Calculated properties

When Zr6MoAg (C2/m, no. 12) is calculated with GGA-PBEsol (remark: doubtful: it relaxed to a cell whose proportions differ from the given one's by over 8%; without LO-TO splitting), the top zone-centre optical mode is 189 cm-1.
We ran r²SCAN on Li4TaNbV2S8 (Imm2) and found that its computed band gap is 0.22 eV.
When a neutral Al-on-Lu antisite in LuCuAl (P31m) (27-atom cell) is calculated with HSE, the DOS near E_F (about ±0.4 eV) is 0.387 states/eV per atom.
We ran HSE on the neutral silver interstitial (Ag_i) in 4H-SiC (72-atom host supercell, chemical potentials taken from the elemental phases) (remark: doubtful: it includes the strain energy of another functional's geometry) and found that its defect formation energy is 11.36 eV.